## ScVO4 in Cmcm, Ti substituting for V, 1 in 6
r2SCAN+rVV10 results
substitution energy: 1.34 eV